First-principles data

[MACE-MPA-0 (machine-learned potential)] YNbO4 (P-4m2) (remark: without LO-TO splitting): highest zone-center phonon frequency = 630 cm⁻¹ [experiment: YNbO4 (M fergusonite (monoclinic), C2/c): highest zone-centre phonon 832 cm⁻¹ (Raman-active modes only, Raman spectroscopy)]
[SevenNet-0 (machine-learned potential)] SrNiMnAs2 (I-4m2, tetragonal): formation energy = -0.63 eV per atom
[DFT-PBE] CoAgCu (P3m1), -4.5% biaxial strain in the (0001) plane: net magnetic moment = 0.00 μB per atom
[DFT-PBE] SrWO4 (I41/amd, tetragonal), constrained to the CaWO4 lattice: elastic constant C11 = 196.5 GPa, elastic constant C12 = 65.58 GPa, elastic constant C13 = 65.25 GPa, elastic constant C33 = 195.7 GPa, elastic constant C44 = 17.71 GPa
[DFT-r2SCAN] SrBi2TiO6 (R32): hole mass (harmonic mean over directions) = 0.570 m_e
[PET-OMat-S (machine-learned potential)] Ni2PdSn (Fm-3m, cubic): volume = 14.1 Å³ per atom
[r²SCAN+rVV10] PbGe2C (P3m1), at 4 GPa: change in volume = -4.639 %
[DFT-PBE] NbSiC2 (P63mc, hexagonal), -2.4% strain applied along the [11-20] axis: volume = 12.3 Å³ per atom
[DFT-PBEsol] WMoS3Se, two-dimensional crystal: lattice constant a = 3.177 Å, lattice constant b = 5.494 Å, mean distance to the nearest neighbour = 2.412 Å, height between the outermost atoms = 3.278 Å
[DFT-PBEsol] NaAuC2N2 (R-3, rhombohedral), under an applied pressure of 5 GPa: volume = 14.6 Å³ per atom
[MACE-MPA-0+D3(BJ) (machine-learned potential)] Mg3CdO4 (Pm-3m), -0.5% biaxial strain in the (111) plane: energy relative to the unstrained cell = 0.513 meV/atom, mean in-plane stress, positive in tension = -1.578 GPa
[DFT-PBE] ZnCuO2 (P4/mmm, tetragonal): calculated band gap = 0.00 eV